## orthorhombic F2KNO (Pnma, orthorhombic)
r2SCAN results
lattice vibrational free energy at 50 K: 60 meV/atom
lattice vibrational free energy at 100 K: 57 meV/atom
lattice vibrational free energy at 200 K: 40 meV/atom
lattice vibrational free energy at 298 K: 13 meV/atom
lattice vibrational free energy at 600 K: -107 meV/atom
lattice vibrational free energy at 1000 K: -321 meV/atom

## SrLaON (R3m)
r2SCAN results
lattice vibrational free energy at 50 K: 40 meV/atom
lattice vibrational free energy at 100 K: 37 meV/atom
lattice vibrational free energy at 200 K: 22 meV/atom
lattice vibrational free energy at 298 K: -4 meV/atom
lattice vibrational free energy at 600 K: -122 meV/atom
lattice vibrational free energy at 1000 K: -338 meV/atom

## orthorhombic Na2S6Sn2Zn (Fdd2, orthorhombic)
r²SCAN+rVV10 results
lattice vibrational free energy at 50 K: 35 meV/atom
lattice vibrational free energy at 100 K: 30 meV/atom
lattice vibrational free energy at 200 K: 11 meV/atom
lattice vibrational free energy at 298 K: -19 meV/atom
lattice vibrational free energy at 600 K: -152 meV/atom
lattice vibrational free energy at 1000 K: -387 meV/atom

## monoclinic FeGe2NaO6 (C2/c, monoclinic)
r²SCAN+U results
lattice vibrational free energy at 50 K: 71 meV/atom
lattice vibrational free energy at 100 K: 70 meV/atom
lattice vibrational free energy at 200 K: 61 meV/atom
lattice vibrational free energy at 298 K: 45 meV/atom
lattice vibrational free energy at 600 K: -40 meV/atom
lattice vibrational free energy at 1000 K: -207 meV/atom

## cubic Ni2O7Y2 (Fd-3m, cubic)
r²SCAN+U results
lattice vibrational free energy at 50 K: 72 meV/atom
lattice vibrational free energy at 100 K: 72 meV/atom
lattice vibrational free energy at 200 K: 65 meV/atom
lattice vibrational free energy at 298 K: 52 meV/atom
lattice vibrational free energy at 600 K: -24 meV/atom
lattice vibrational free energy at 1000 K: -179 meV/atom

## monoclinic CaO6RuSrY (Pc, monoclinic)
r2SCAN results
lattice vibrational free energy at 50 K: 59 meV/atom
lattice vibrational free energy at 100 K: 57 meV/atom
lattice vibrational free energy at 200 K: 47 meV/atom
lattice vibrational free energy at 298 K: 29 meV/atom
lattice vibrational free energy at 600 K: -64 meV/atom
lattice vibrational free energy at 1000 K: -244 meV/atom

## tetragonal Ba3N2OZn (P4/mmm, tetragonal)
r2SCAN results
lattice vibrational free energy at 50 K: 36 meV/atom
lattice vibrational free energy at 100 K: 31 meV/atom
lattice vibrational free energy at 200 K: 9 meV/atom
lattice vibrational free energy at 298 K: -22 meV/atom
lattice vibrational free energy at 600 K: -160 meV/atom
lattice vibrational free energy at 1000 K: -401 meV/atom

## monoclinic Na5O6Os (C2/m, monoclinic)
r2SCAN results
lattice vibrational free energy at 50 K: 59 meV/atom
lattice vibrational free energy at 100 K: 57 meV/atom
lattice vibrational free energy at 200 K: 48 meV/atom
lattice vibrational free energy at 298 K: 30 meV/atom
lattice vibrational free energy at 600 K: -62 meV/atom
lattice vibrational free energy at 1000 K: -240 meV/atom

## wurtzite-stannite copper zinc tin sulphide
r2SCAN results
lattice vibrational free energy at 50 K: 36 meV/atom
lattice vibrational free energy at 100 K: 32 meV/atom
lattice vibrational free energy at 200 K: 14 meV/atom
lattice vibrational free energy at 298 K: -14 meV/atom
lattice vibrational free energy at 600 K: -141 meV/atom
lattice vibrational free energy at 1000 K: -369 meV/atom

## monoclinic CaCoO12P4 (C2/c, monoclinic)
r²SCAN+U results
lattice vibrational free energy at 50 K: 96 meV/atom
lattice vibrational free energy at 100 K: 95 meV/atom
lattice vibrational free energy at 200 K: 87 meV/atom
lattice vibrational free energy at 298 K: 73 meV/atom
lattice vibrational free energy at 600 K: 1 meV/atom
lattice vibrational free energy at 1000 K: -146 meV/atom

## perovskite cupric selenite (Pnma, orthorhombic)
r2SCAN results
lattice vibrational free energy at 50 K: 65 meV/atom
lattice vibrational free energy at 100 K: 63 meV/atom
lattice vibrational free energy at 200 K: 53 meV/atom
lattice vibrational free energy at 298 K: 35 meV/atom
lattice vibrational free energy at 600 K: -55 meV/atom
lattice vibrational free energy at 1000 K: -231 meV/atom

## hexagonal AsBaGaO (P6_3mc, hexagonal)
r2SCAN results
lattice vibrational free energy at 50 K: 37 meV/atom
lattice vibrational free energy at 100 K: 33 meV/atom
lattice vibrational free energy at 200 K: 14 meV/atom
lattice vibrational free energy at 298 K: -15 meV/atom
lattice vibrational free energy at 600 K: -146 meV/atom
lattice vibrational free energy at 1000 K: -377 meV/atom

## monoclinic S2Sc3Se2 (C2/m, monoclinic)
r2SCAN results
lattice vibrational free energy at 50 K: 37 meV/atom
lattice vibrational free energy at 100 K: 34 meV/atom
lattice vibrational free energy at 200 K: 19 meV/atom
lattice vibrational free energy at 298 K: -6 meV/atom
lattice vibrational free energy at 600 K: -125 meV/atom
lattice vibrational free energy at 1000 K: -342 meV/atom

## trigonal Sb4Se7Sn (P-3m1, trigonal)
r²SCAN+rVV10 results
lattice vibrational free energy at 50 K: 18 meV/atom
lattice vibrational free energy at 100 K: 10 meV/atom
lattice vibrational free energy at 200 K: -19 meV/atom
lattice vibrational free energy at 298 K: -60 meV/atom
lattice vibrational free energy at 600 K: -231 meV/atom
lattice vibrational free energy at 1000 K: -517 meV/atom

## tetragonal B2Co5Ta3 (P4/mbm, tetragonal)
r2SCAN results
lattice vibrational free energy at 50 K: 47 meV/atom
lattice vibrational free energy at 100 K: 45 meV/atom
lattice vibrational free energy at 200 K: 33 meV/atom
lattice vibrational free energy at 298 K: 11 meV/atom
lattice vibrational free energy at 600 K: -96 meV/atom
lattice vibrational free energy at 1000 K: -296 meV/atom

## cubic AsFeO6Sr2 (Fm-3m, cubic)
r²SCAN+U results
lattice vibrational free energy at 50 K: 61 meV/atom
lattice vibrational free energy at 100 K: 59 meV/atom
lattice vibrational free energy at 200 K: 50 meV/atom
lattice vibrational free energy at 298 K: 32 meV/atom
lattice vibrational free energy at 600 K: -58 meV/atom
lattice vibrational free energy at 1000 K: -235 meV/atom